Formula & Case & Method & Remark & Result \\
\hline
Ge(SiH3)(OH)2-SiH3 + HO2⁻ reaction in aqueous solution (Ge–Si bond oxidation, SiGe cluster model) & 1 further explicit water, etchant at 1 mol/L, multistep oxidation & PBE0-D3(BJ)/SMD//B3LYP-D4 & this method missed its lab check; with so few waters the separated reactants lie too high, so the etchant seems too reactive; ωB97M-V's barriers for Ge and SiGe are far above those from measured etch rates & Gibbs energy barrier at 25 °C (largest rise from the reactants or any minimum reached first) 31.2 kJ/mol; log10 of the Eyring rate per bond in s⁻¹ (25 °C, 1 mol/L of etchant) 7.3 \\
Si–N bond cleavage in Si(NH2)3-NHCH3 (a cluster model of SiCN) by H3PO4 in aqueous solution & 3 additional explicit H₂O, etchant at 1 mol L⁻¹, associative reaction path & ωB97M-V/C-PCM//B3LYP-D4 & this method missed its lab check; probably overstates the barrier, as another protonated group would leave first; ωB97M-V's Si-N barriers are far below those from measured etch rates & Gibbs energy barrier at 25 °C (largest rise from the reactants or any minimum reached first) 52.8 kJ/mol; log10 of the Eyring rate per bond in s⁻¹ (25 °C, 1 mol/L of etchant) 3.5 \\
the aqueous cleavage of the Al-O bond of Al(OH)2(H2O)-OSi(OH)3 (a cluster model of a silicate of Al) by HF with H3O⁺ & 3 further explicit waters, etchant at 1 mol/L, its parts already together, a path on which the metal first binds the new group & ωB97M-V/SMD//B3LYP-D4 & this method missed its lab check; the metal has fewer neighbors than in many solids, so may react far more easily than its film; the metal may hold too few waters; ωB97M-V's barriers on metals are below measured ones; forms with a further bridge, which can be much lower, were left out & Gibbs energy barrier at 25 °C (largest rise from the reactants or any minimum reached first) 76.7 kJ/mol; log10 of the Eyring rate per bond in s⁻¹ (25 °C, 1 mol/L of preassociated etchant) -0.6 \\
aqueous-phase Si-Si bond-breaking reaction of HF with SiH2(OH)-Si(GeH3)3 (a model compound for SiGe) & plus 3 explicit H2O, etchant conc. 1 M, proceeding associatively on a path other than the lowest found & ωB97M-V/C-PCM//B3LYP-D4 & this method missed its lab check & Gibbs energy barrier at 25 °C (largest rise from the reactants or any minimum reached first) 76.0 kJ/mol \\
hydrolytic cleavage of the aluminum–oxygen bond of the Al2O3 model compound Al(OH)F(H2O)-OAl(OH)2(H2O) by H2O in an aqueous medium & hydrolysis in pure water, 3 additional explicit water molecules & LC-ωPBE-D3(BJ)/SMD//B3LYP-D4 & this method missed its lab check; the metal has fewer neighbors than in many solids, so may react far more easily than its film; the metal may hold too few waters; ωB97M-V's barriers on metals are below measured ones; forms with a further bridge, which can be much lower, were left out & Gibbs energy barrier at 25 °C (largest rise from the reactants or any minimum reached first) 36.0 kJ/mol; log10 of the Eyring rate per bond in s⁻¹ (25 °C, in pure water) 6.5 \\
aqueous cleavage of the Sn-O bond of Sn(OH)3-OZn(OH)(H2O)2 (a cluster model of an oxide of In, Ga, Zn or Sn, such as IGZO or ITO) by H3PO4 & 1 M etchant, 3 more waters treated explicitly, bond from the metal to the incoming group forms first & ωB97M-V/SMD//B3LYP-D4 & this method missed its lab check; the metal has fewer neighbors than in many solids, so may react far more easily than its film; the metal may hold too few waters; ωB97M-V's barriers on metals are below measured ones; forms with a further bridge, which can be much lower, were left out & Gibbs energy barrier at 25 °C (largest rise from the reactants or any minimum reached first, even off the path) 65.3 kJ/mol; log10 of the Eyring rate per bond in s⁻¹ (25 °C, 1 mol/L of etchant) 1.4 \\
the aqueous cleavage of the Si-O bond of Si(OH)3-OCH3 (a cluster model of deposited SiO2) by HF2⁻ & 3 further explicit waters, etchant at 1 mol/L, associative path & LC-ωPBE-D3(BJ)/SMD//B3LYP-D4 & this method missed its lab check & Gibbs energy barrier at 25 °C (largest rise from the reactants or any minimum reached first) 57.8 kJ/mol; log10 of the Eyring rate per bond in s⁻¹ (25 °C, 1 mol/L of etchant) 2.7 \\
the aqueous cleavage of the Si-Si bond of Si(SiH3)2F-SiH3 (a cluster model of silicon) by OH⁻ & 3 further explicit waters, etchant at 1 mol/L, an alternative to the lowest path found, associative path & ωB97M-V/SMD//B3LYP-D4 & this method missed its lab check & Gibbs energy barrier at 25 °C (largest rise from the reactants or any minimum reached first) 29.2 kJ/mol \\
the aqueous cleavage of the Hf-O bond of Hf(OH)3-OY(OH)2(H2O) (a cluster model of doped or mixed HfO2) by water & 3 further explicit waters, in pure water, hydrolysis & PBE0-D3(BJ)/SMD//B3LYP-D4 & this method missed its lab check; the metal has fewer neighbors than in many solids, so may react far more easily than its film; the metal may hold too few waters; ωB97M-V's barriers on metals are below measured ones; forms with a further bridge, which can be much lower, were left out & Gibbs energy barrier at 25 °C (largest rise from the reactants or any minimum reached first) 54.5 kJ/mol; log10 of the Eyring rate per bond in s⁻¹ (25 °C, in pure water) 3.3 \\
aqueous cleavage of the Si-N bond of Si(OH)3-NH2 (a cluster model of silicon nitride) by water (helped by NH4⁺) & plus 3 explicit H2O, etchant conc. 1 M, proceeding associatively on a path other than the lowest found & r²SCAN-D4/SMD//B3LYP-D4 & this method missed its lab check; a structure keeps a stray imaginary mode; ωB97M-V's Si-N barriers are far below those from measured etch rates & Gibbs energy barrier at 25 °C (largest rise from the reactants or any minimum reached first) 35.2 kJ/mol \\
Si-H oxidation of Si(OH)3-H by CH3COOOH(aq) & 3 additional explicit water molecules, 1 M etchant, stepwise oxidation, alternative to the lowest pathway found & LC-ωPBE-D3(BJ)/SMD//B3LYP-D4 & this method missed its lab check & Gibbs energy barrier at 25 °C (largest rise from the reactants or any minimum reached first) 118.4 kJ/mol \\
SiF3-OB(OH)2 + HF + H3O⁺ reaction in water (Si-O cleavage, borosilicate glass cluster model) & 1 M pre-complexed etchant, +3 explicit H2O, associative route & PBE0-D3(BJ)/SMD//B3LYP-D4 & this method missed its lab check & Gibbs energy barrier at 25 °C (largest rise from the reactants or any minimum reached first) 50.7 kJ/mol; log10 of the Eyring rate per bond in s⁻¹ (25 °C, 1 mol/L of preassociated etchant) 3.9 \\
oxidation of the Si–H bond in the SiGe cluster model Si(GeH3)(SiH3)2–H by HO2⁻ in water & extra explicit H2O: 3, etchant: 1 mol/L, reaction type: multistep oxidation & r²SCAN-D4/SMD//B3LYP-D4 & this method missed its lab check & Gibbs energy barrier at 25 °C (largest rise from the reactants or any minimum reached first) 44.2 kJ/mol; log10 of the Eyring rate per bond in s⁻¹ (25 °C, 1 mol/L of etchant) 5.0 \\
aqueous cleavage of the Ga-O bond of Ga(OH)2(H2O)-OSn(OH)3 (a cluster model of an oxide of In, Ga, Zn or Sn, such as IGZO or ITO) by HF with H3O⁺ & 3 additional explicit water molecules, 1 M preassociated etchant, incoming ligand binds to the metal first & LC-ωPBE-D3(BJ)/SMD//B3LYP-D4 & this method missed its lab check; the metal has fewer neighbors than in many solids, so may react far more easily than its film; the metal may hold too few waters; ωB97M-V's barriers on metals are below measured ones; forms with a further bridge, which can be much lower, were left out & Gibbs energy barrier at 25 °C (largest rise from the reactants or any minimum reached first) 26.0 kJ/mol; log10 of the Eyring rate per bond in s⁻¹ (25 °C, 1 mol/L of preassociated etchant) 8.2 \\
aqueous Si-Si cleavage reaction between HF and the Si(SiH3)F2-SiH3 cluster model of silicon & 2 additional explicit H₂O, etchant at 1 mol L⁻¹, associative reaction path & ωB97M-V/C-PCM//B3LYP-D4 & this method missed its lab check & Gibbs energy barrier at 25 °C (largest rise from the reactants or any minimum reached first) 107.9 kJ/mol; log10 of the Eyring rate per bond in s⁻¹ (25 °C, 1 mol/L of etchant) -6.1 \\
silicon nitride wet-etch step in which water, aided by HF, cleaves the Si-N bond of the model cluster Si(OH)3-NH2 in aqueous solution & 3 additional explicit H₂O, etchant at 1 mol L⁻¹, associative reaction path & DLPNO-CCSD(T)/CBS//B3LYP-D4 plus ωB97M-V/SMD solvation & this method missed its lab check; another path, with a much lower barrier, may be taken instead; ωB97M-V's Si-N barriers are far below those from measured etch rates & Gibbs energy barrier at 25 °C (largest rise from the reactants or any minimum reached first) 21.1 kJ/mol; log10 of the Eyring rate per bond in s⁻¹ (25 °C, 1 mol/L of etchant) 9.1 \\